| Formula | Space group | Case | Functional | Remark | Result | experimental value |
|---|---|---|---|---|---|---|
| B2NAs | Pm | - | GFN1-xTB (tight binding) | doubtful: this method may have relaxed the cell to another structure than the given one | N(E) within ~0.4 eV of E_F 0.182 states/eV per atom | - |
| Co3Al2Fe | P-3m1 | - | PET-OMat-S (machine-learned potential) | - | S-wave velocity of the polycrystalline material 3.820 km/s; Debye temperature from elastic constants 559.3 K | - |
| L12 LuPd3 | - | neutral vacant Pd site, in the lutetium-rich limit, using a cell of 32 atoms | PBEsol | - | formation enthalpy 0.66 eV | - |
| TlGaTe2 | I4/mcm | (100) surface, 8.4 Å film | LDA | - | E_vac − E_VBM 5.53 eV | - |
| InGaSc4N6 | Cm | - | PBEsol | - | average electron effective mass 0.25 m_e | - |
| Fe3Co | Cmmm | (010) surface, 6.0 Å film | PBE | - | average nearest-neighbor distance 2.440 Å; height difference between the highest and lowest nuclei in the film 4.073 Å; shortest interatomic distance 2.393 Å | - |
| InSn(110) surface | P4/mmm | film 7.0 angstroms in thickness | r²SCAN | - | γ_surf 0.41 J/m2 | - |
| monoclinic ZrO2(010) surface | P2_1/c | film 10.5 angstroms in thickness | revTPSS | doubtful: it includes the strain energy of another functional's geometry | γ_surf 2.36 J/m2 | ZrO2 (monoclinic, P21/c): mean surface energy = 3.4 J/m² (surface enthalpy, anhydrous surface, averaged over facets, calorimetry on nanoparticles) |
| TaW(100) surface | Cmmm | film 8.0 angstroms in thickness | r²SCAN | - | γ_surf 3.65 J/m2 | - |
| Hf4CN2 | I4/mmm | - | PET-OMat-S (machine-learned potential) | - | heat of formation -1.37 eV atom⁻¹ | - |
| BiAsSeTe2 | R3m | P incorporated on the Se sublattice, dopant: P, 25% | PBE+D3(BJ) | - | a 4.081 Å; unit-cell parameter c 28.59 Å; ⟨d⟩ from the doped site to its 6 NNs 2.825 Å; relative change in volume per atom -2.619 % | - |
| BaSrHf2O6 | I-42m | - | PBE | - | mean atomic volume 14.4 A^3/atom | - |
| PbSn4Se5 | I4/mmm | (110) surface, 6.0 Å film | HSE03 | - | E_vac − E_VBM 4.31 eV | - |
| TiMoS2Se2 | P3m1 | neutral vacant Mo site, periodic cell with 24 atoms | LDA | - | N(E) within ~0.4 eV of E_F 0.493 states/eV per atom | - |
| In2NSb(11-20) surface | R3m | film 3.9 angstroms in thickness | PBE | - | E_vac − E_VBM 4.91 eV | - |
| B4Sb3As | P-43m | - | PBE | - | crystallographic density D_x 5.817 g/cm^3; average nearest-neighbor distance 2.191 Å; a 5.168 Å; As–neighbour distance averaged over the 4 closest atoms 2.143 Å; Sb–neighbour distance averaged over the 4 closest atoms 2.271 Å | - |
| InAlSbAs | P3m1 | - | PET-OMat-S+D3(BJ) (machine-learned potential) | - | mean atomic volume 28.8 A^3/atom | - |
| Si3CGe2 | I-4m2 | neutral vacant C site, 30-atom host supercell, chemical potentials taken from the elemental phases | PET-MAD-S 1.6 (machine-learned potential) | - | formation enthalpy 0.79 eV | - |
| ScGaMgO4(11-20) surface | R3m | film 8.3 angstroms in thickness | PBE | - | γ_surf 1.14 J/m2 | - |
| Hf2CN | R-3m | O incorporated on the N sublattice, site fraction 1/7 | r²SCAN | - | a 3.232 Å; unit-cell parameter c 15.91 Å; ⟨d⟩ from the doped site to its 6 NNs 2.358 Å; relative change in volume per atom 0.123 % | - |
| SiO2(100) surface | Pna2_1 | film 10.2 angstroms in thickness | PBEsol | - | EA 4.55 eV | SiO2 (amorphous): electron affinity = 0.9 eV (298 K) |
| BiBr3 | - | sheet | r²SCAN | - | E_vac − E_VBM 7.52 eV | - |
| Si(110) surface | C2/m | 6.5 Å layer with hydrogen surface passivation | HSE06@PBE | - | computed lowest direct bandgap 3.070 eV | bulk Si (Fd-3m): smallest direct gap = 3.5 eV (single crystal, approximate) |
| Sb4Se3Te3 | P-1 | (110) surface, 14.0 Å film | r2SCAN+rVV10 | - | EA 4.50 eV | - |
| ordered GaTe0.5Se0.5 | - | sheet | PBE | doubtful | E_vac − E_VBM 5.59 eV | - |
| 3C-SiC(110) surface | F-43m | 6.2 Å layer with hydrogen surface passivation | r²SCAN | - | E_vac − E_VBM 5.36 eV | - |
| CuInSnGeO6 | R3 | - | PBE+U | - | N(E) within ~0.4 eV of E_F 0.071 states/eV per atom | - |
| MgZn2O3(010) surface | Imm2 | film 14.7 angstroms in thickness | r²SCAN | - | EA 4.15 eV | - |
| Y3InGa2N6 | Cm | - | HSE06 | - | computed energy band gap 2.29 eV | - |
| Ta2Nb2AsP3 | Pmm2 | Si incorporated on the P sublattice (next to 6 Nb), dopant: Si, 8.33% | PBEsol | - | N(E) within ~0.4 eV of E_F 0.257 states/eV per atom | - |
| antifluorite K2Te | - | I incorporated on the Te sublattice, site fraction 1/8 | PBEsol+D3(BJ) | doubtful: it includes the strain energy of another functional's geometry | energy of substitution 0.15 eV | - |
| SnGeSSe | R3m | - | LDA | - | harmonic average of the effective mass of holes over crystal directions 0.264 m_e | - |